Formula, Case, Theory, Remark, "ΔEB(O 1s, initial state) with respect to the pristine-film O average [eV]", Initial-state ΔBE(O 1s) vs. the same atom without the defect [eV]
InGaZnO4 in the amorphous state, "O atom (bonded to 4 Zn; 2.61 Å from the defect) at interstitial H (charge -1; as H on metal; nearest metals Zn at 1.7 Å, Ga at 1.8 Å, Zn at 2.7 Å, Ga at 2.9 Å and Zn at 3.0 Å)", r²SCAN, "not checked against measurements; a learned potential made the glass; usually not the lowest form at this charge; without the cell's charged background, about 0.2 eV higher per unit of positive charge; with the core hole its sign may differ", -0.15, -0.26